Calculated properties

Al(dmap)I2 adsorbed on Al-terminated Ni2Al3(10-11), dmap: 1-dimethylamino-2-propoxide / detailed balance with unit sticking on optB88-vdW//rev-vdW-DF2 (remark: the same calculation in rev-vdW-DF2 missed its lab check on binding energies; some starts fell apart, so it may be short-lived) / log10(k$_{des}$/s⁻¹) at 200 °C -4.2 / log10(k$_{des}$/s⁻¹) at 300 °C -0.3 / log10(k$_{des}$/s⁻¹) at 400 °C 2.4
cyclic fragment cyclo[CH$_2$CH$_2$CH$_2$CH$_2$CH$_2$] adsorbed at the Al/Cu-terminated (101) facet of θ-CuAl$_2$ / detailed balance with unit sticking on r2SCAN+rVV10//rev-vdW-DF2 (remark: the same calculation in rev-vdW-DF2 missed its lab check on binding energies) / log10(k$_{des}$/s⁻¹) at 200 °C 11.9 / log10(k$_{des}$/s⁻¹) at 300 °C 12.5 / log10(k$_{des}$/s⁻¹) at 400 °C 12.8
cyclo[C(CH$_2$CH$_3$)CH$_2$CH$_2$CH$_2$CH](ads) on NiAl(100), Al-terminated / detailed balance with unit sticking on optB88-vdW//rev-vdW-DF2 (remark: the same calculation in rev-vdW-DF2 missed its lab check on binding energies) / log10(k$_{des}$/s⁻¹) at 200 °C -1.0 / log10(k$_{des}$/s⁻¹) at 300 °C 2.4 / log10(k$_{des}$/s⁻¹) at 400 °C 4.7
CH$_3$CH$_2$CH$_3$ on the (100) surface of rhodium / detailed balance with unit sticking on r2SCAN+rVV10//rev-vdW-DF2 (remark: the same calculation in rev-vdW-DF2 missed its lab check on binding energies) / log10(k$_{des}$/s⁻¹) at 200 °C 9.0 / log10(k$_{des}$/s⁻¹) at 300 °C 10.0 / log10(k$_{des}$/s⁻¹) at 400 °C 10.7
IrCp(CO)2 adsorbed on Ir(100) / detailed balance with unit sticking on rev-vdW-DF2 (remark: this method missed its lab check on binding energies; an adsorbate's ring lies on the surface, and has nearly left its metal) / log10(k$_{des}$/s⁻¹) at 200 °C -30.9 / log10(k$_{des}$/s⁻¹) at 300 °C -22.2 / log10(k$_{des}$/s⁻¹) at 400 °C -16.1
SiBr3N(CH3)2 adsorbed on Mo/Si-terminated tetragonal MoSi2(110) / detailed balance with unit sticking on rev-vdW-DF2 (remark: this method missed its lab check on binding energies; an adsorbate has partly split) / log10(k$_{des}$/s⁻¹) at 200 °C -6.1 / log10(k$_{des}$/s⁻¹) at 300 °C -2.0 / log10(k$_{des}$/s⁻¹) at 400 °C 0.8
CH3 adsorbed on Al/Ru-terminated RuAl(110) / detailed balance with unit sticking on RPBE//rev-vdW-DF2 (remark: the same calculation in rev-vdW-DF2 missed its lab check on binding energies) / log10(k$_{des}$/s⁻¹) at 200 °C 0.4 / log10(k$_{des}$/s⁻¹) at 300 °C 3.2 / log10(k$_{des}$/s⁻¹) at 400 °C 5.2
H$_2$O adsorbed on Al/Cu-terminated η2-CuAl (001) (b < c < a axis convention) / detailed balance with unit sticking on rev-vdW-DF2 (remark: this method missed its lab check on binding energies) / log10(k$_{des}$/s⁻¹) at 200 °C 8.1 / log10(k$_{des}$/s⁻¹) at 300 °C 9.4 / log10(k$_{des}$/s⁻¹) at 400 °C 10.2
I2* on Al-terminated D0₂₃ (tI16) ZrAl$_3$(110) / detailed balance with unit sticking on r2SCAN+rVV10//rev-vdW-DF2 (remark: the same calculation in rev-vdW-DF2 missed its lab check on binding energies; some starts fell apart, so it may be short-lived) / log10(k$_{des}$/s⁻¹) at 200 °C -0.9 / log10(k$_{des}$/s⁻¹) at 300 °C 1.9 / log10(k$_{des}$/s⁻¹) at 400 °C 3.8
MoO$_2$Br$_2$ on Si-terminated Mo$_5$Si$_3$(110) / detailed balance with unit sticking on rev-vdW-DF2 (remark: this method missed its lab check on binding energies) / log10(k$_{des}$/s⁻¹) at 200 °C -11.6 / log10(k$_{des}$/s⁻¹) at 300 °C -6.2 / log10(k$_{des}$/s⁻¹) at 400 °C -2.5